1. Ir (111) on MgSiN2 (010): r2SCAN+rVV10 separation between the metal and substrate slabs 1.79 angstrom
2. MgEr/α-Ga2O3 (11-20) interface: r2SCAN with HSE06 band edges (remark: this method failed its lab check; 4f levels left out) Schottky barrier height for electrons 0.08 eV, Schottky barrier height for holes 4.54 eV
3. BaSi6 on Si(001), with segregated Al: r2SCAN with HSE06 band edges (remark: this method failed its lab check) Schottky barrier height for electrons 0.78 eV, Schottky barrier height for holes 0.34 eV
4. largely disordered Be3Mg on amorphous Al2O3 with 7 O/nm² between them: r2SCAN with HSE06 band edges (remark: a learned potential made the glass; doubtful) Schottky barrier height for holes 5.143 eV
5. CuGa2 on GaP(001): r2SCAN with HSE06 band edges (remark: this method failed its lab check) Schottky barrier height for electrons 1.28 eV, Schottky barrier height for holes 0.95 eV
6. PbTiO3/Ba0.5Sr0.5TiO3, (001) orientation, at the in-plane lattice constant of SrTiO3: a dielectric-dependent hybrid+SOC (remark: this method failed a lab check: barrier for electrons) CBM of the second layer relative to the first layer 0.016 eV
7. film of amorphous Al0.6Si0.4O1.7 on GaN: r2SCAN with hybrid band edges (remark: a learned potential made the glass) VBM of the semiconductor relative to the insulator 1.606 eV
8. hexagonal TaSi2 (0001)/cubic FeNi3 (111) interface: r2SCAN+rVV10 work of separation 4.74 J m-2, shortest interfacial contact distance 2.28 angstrom, work function of the film minus that of the substrate -0.80 eV
9. monolayer MoSSe (S side down) contacted by PtTe: r2SCAN+rVV10 unrelaxed work of adhesion 0.343 J m-2, sheet-to-surface distance 3.334 angstrom, contact work function 4.775 eV, vacuum level shift on adding the 2D layer -0.504 eV
10. rock-salt MgO (100)/tetragonal AlInP2 (100) [zincblende (110)] interface: r2SCAN+rVV10 with HSE06 band edges VBM of the film relative to the substrate -2.84 eV, CBM of the film relative to the substrate 1.67 eV
11. rock-salt InTe (111)/L21 Co2MnSn (111) interface: r2SCAN+rVV10 work of separation 3.01 J m-2, shortest interfacial contact distance 2.54 angstrom, work function of the film minus that of the substrate 0.84 eV
12. Fd-3m Si(110) on P-4m2 Ga2AsP(100) [zincblende (110)]: r2SCAN+rVV10 with dielectric-dependent hybrid r2SCAN band edges (remark: not checked against measurements) VBM of the film relative to the substrate 0.04 eV, CBM of the film relative to the substrate -0.69 eV
13. hexagonal Nd2O3 (01-11)/ferroelectric orthorhombic ZrO2 (100) interface: r2SCAN+rVV10 with HSE06 band edges (remark: 4f levels left out) VBM of the film relative to the substrate 1.04 eV, CBM of the film relative to the substrate 0.81 eV
14. cubic AlAs (110)/zinc-blende BeTe (110) interface: r2SCAN+rVV10 VBM of the film relative to the substrate -0.31 eV
15. Ba on BP(001): r2SCAN with HSE06 band edges (remark: this method failed a lab check: a barrier's change between two contacts on one III–V crystal; this method failed a lab check: a barrier's change between two nitrides or other such compounds on Si or Ge) Schottky barrier height for electrons 1.16 eV, Schottky barrier height for holes 0.79 eV
16. orthorhombic FeP2 (101)/rhombohedral LaCuO2 (01-12) interface: r2SCAN+rVV10 with HSE06 band edges VBM of the film relative to the substrate 0.33 eV, CBM of the film relative to the substrate -1.87 eV
17. P63/mmc La(0001) on Pmn21 Cu2HgSiS4(010): r2SCAN+rVV10 (remark: this method failed a lab check: work of separation) work of separation 2.30 J m-2
18. monolayer WSSe (Se side down) contacted by RuAl (110): r2SCAN+rVV10 unrelaxed work of adhesion 1.065 J m-2, sheet-to-surface distance 2.578 angstrom, contact work function 4.835 eV, vacuum level shift on adding the 2D layer 0.116 eV
19. TiB2/F-terminated diamond (001) interface: DFT (r2SCAN) γ_int -0.41 J m-2
20. orthorhombic ScGe2 (010) on tetragonal AgAuF4 (100): r2SCAN+rVV10 with HSE06 band edges (remark: this method failed a lab check: a barrier's change between two metals on one substrate) Schottky barrier height for electrons 0.45 eV, Schottky barrier height for holes 1.85 eV
21. hexagonal NbSi2 (10-11)/orthorhombic Nb2C (100) interface: r2SCAN+rVV10 work of separation 4.17 J m-2, shortest interfacial contact distance 1.96 angstrom, work function of the film minus that of the substrate 1.59 eV
22. RuB2 on CdS(10-10): r2SCAN with HSE06 band edges (remark: this method failed its lab check) Schottky barrier height for electrons 0.17 eV, Schottky barrier height for holes 1.99 eV
23. Ag (001) on baddeleyite-structured HfO2 (−111): r2SCAN+rVV10 separation between the metal and substrate slabs 1.94 angstrom
24. trigonal Ca(OH)2 (0001)/cubic TiN (100) interface: r2SCAN+rVV10 (remark: this method missed its lab check) out-of-plane ε∞ of the film 2.49
25. cubic RuAl (111)/trigonal SnS2 (0001) interface: r2SCAN+rVV10 shortest interfacial contact distance 2.13 angstrom, interface dipole Δ -0.45 eV
26. Pca21 ZrO2(210) on P63mc ZnO(11-20): r2SCAN+rVV10 work of separation 1.51 J m-2, shortest interfacial contact distance 1.97 angstrom, interface dipole Δ 0.30 eV
27. R-3m Bi2Te2S(0001) on P21 HfZrO4(001) [ferroelectric hafnia (100)]: r2SCAN+rVV10 with HSE06 band edges VBM of the film relative to the substrate 2.79 eV
28. Y3Si5/Si (001) interface, with Mg segregation: r2SCAN with HSE06 band edges (remark: this method failed its lab check) Schottky barrier height for electrons 0.23 eV, Schottky barrier height for holes 0.89 eV
29. wurtzite-stannite Cu2ZnSiS4 (010)/trigonal BaMg2Bi2 (10-11) interface: r2SCAN+rVV10 work of separation 0.50 J m-2, shortest interfacial contact distance 2.62 angstrom, interface dipole Δ 0.46 eV
30. CsCl-type TlCl (110)/zinc-blende ZnTe (110) interface: r2SCAN+rVV10 work of separation 0.29 J m-2, shortest interfacial contact distance 2.34 angstrom, interface dipole Δ -0.40 eV
31. monolayer HfS2 on Pt(111): r2SCAN+rVV10 (remark: the sheet didn't stay whole) unrelaxed work of adhesion 1.623 J m-2, sheet-to-surface distance 2.26 angstrom, contact work function 5.850 eV, vacuum level shift on adding the 2D layer -0.385 eV
32. I-42d MgSiAs2(101) on I-42d ZnSnP2(101), fit 2: r2SCAN+rVV10 work of separation 2.05 J m-2, shortest interfacial contact distance 2.25 angstrom, interface dipole Δ -0.48 eV